AgTe (Pmmn); r2SCAN+D4; crystal density 7.56 g/cm³; DOS at the Fermi level 0.385 per eV per atom; vs measured: AgTe (empressite, Pnma): density = 7.51 g/cm³ (natural massive mineral)
K2Zn5Te6 (P-4m2); r2SCAN+rVV10; calculated E_g 1.43 eV
CaZrN2(100) surface (I41/amd); r2SCAN; valence band maximum below the vacuum level 3.35 eV
SrLaMgHfO5F (P21); HSE06; calculated E_g 6.40 eV
Sc7Fe6Ga (R-3); r2SCAN; volume 17.4 Å^3/atom
Bi4W3O15 (Ima2); HSE06; calculated smallest direct gap 3.27 eV; calculated band gap with SOC 3.24 eV
Bi2Zr6O15 (P-1); PBEsol; bulk modulus K 117 GPa
Cs4AgI3 (P4/mmm), neutral vacant I site, μ_I at the I-rich limit; r2SCAN+rVV10; formation enthalpy 3.74 eV
Pt7Ag9Ga2 (P3m1); r2SCAN; calculated E_g 0.00 eV
NiPS(100) surface (P213); the study of adsorption in HSE06+D4 (starting from r2SCAN's structures); energy change on chlorine adsorption using the HSE06 hybrid functional with Grimme's D4 dispersion -0.79 eV; E_ads of OH (HSE06+D4) -0.67 eV; E_ads(Cl) − E_ads(OH) (HSE06+D4) -0.12 eV
Ba2CaAs4 (Fdd2), (010) surface; r2SCAN (remark: on (010), N next to Ba and Ca, H to As and Ca); dissociative adsorption barrier of gas-phase NH3 (r2SCAN) 0.16 eV; DFT-r2SCAN reaction barrier for NH3 dissociation from the adsorbed molecular precursor 0.87 eV; NH3 dissociation TS energy (r2SCAN) 0.16 eV
rhombohedral aluminium carbide; DD-r2SCANH; offset of the lowest direct gap above the band gap computed with DD-r²SCANH 0.73 eV
CdIn2GeN4(103) surface (I-42m); r2SCAN+rVV10; surface energy γ 1.77 J/m^2
LaY(BO3)2(01-12) surface (R-3); r2SCAN; surface energy γ 0.92 J/m^2
Mg2CdTeSe2 (Pmn21); r2SCAN+rVV10; E_form -1.10 eV atom⁻¹
Cu16Ta3Nb12WO48(111) surface (C2); r2SCAN; surface energy γ 0.85 J/m^2
MnWO4 (Cmcm); r2SCAN+U; highest magnetic moment on any atom 4.20 μ_B; magnetic polarization J 0.00 T; energy advantage of parallel spin alignment over the best alternative arrangement -6 meV per magnetic atom; vs measured: MnWO4 (P2/c): ordered moment = 4.42 μB (for Mn)
CoNiGaGe2 (P3m1); PBEsol; modulus of elasticity in shear 53 GPa; elastic modulus (E) 143 GPa
RbTi10O3N8 (R-3m); r2SCAN+rVV10; volume 10.1 Å^3/atom
HfZr2O6 (Pbca); r2SCAN; crystal density 7.19 g/cm³; formation energy with respect to competing phases 10 meV/atom; E_coh per atom 7.62 eV atom⁻¹
TaSbO5 (Cc); HSE06; calculated smallest direct gap 4.09 eV
Sr6NbO8 (Fm-3m); HSE06; calculated smallest direct gap 1.42 eV
Y3GaS6 (Cmc21); r2SCAN; crystal density 3.83 g/cm³; formation energy with respect to competing phases -8 meV/atom; E_coh per atom 5.31 eV atom⁻¹
Cd2InGaGe2N6 (I-42d); r2SCAN; modulus of elasticity in shear 76 GPa; elastic modulus (E) 198 GPa
calcium carbodiimide (CaCN2) (R-3m); an estimate of Ce³⁺'s light (r2SCAN+U ΔSCF and a learned potential's force constants, scaled to measurement); estimated Ce³⁺ 5d–4f photoluminescence (PL) energy 2.79 eV
Co2IrP3I5F9 (C2); r2SCAN; volume 26.2 Å^3/atom
TaS (R-3m); r2SCAN+rVV10; bulk modulus K 64 GPa
Cs2TeBrClF4 (P21/c); r2SCAN; hole polaron level above the VBM 2.26 eV; E_ST(h⁺) 0.93 eV
Mg4Pd7Bi (P4/nmm); PBEsol; magnetization M 0.00 μB per atom
Mg3Ge2Se2(01-18) surface (R-3m); r2SCAN+rVV10; WF 3.29 eV
Mg7MoSn8Sb16 (P-4), (102) surface; r2SCAN+rVV10 (remark: may be polar); surface energy γ 0.60 J/m^2
Rb2SeS4 (C2), pair: S Se; a learned potential, in random cells that it relaxed and DFT didn't; ordering energy from a machine-learning potential, with cells relaxed by the potential rather than by DFT 1 meV/atom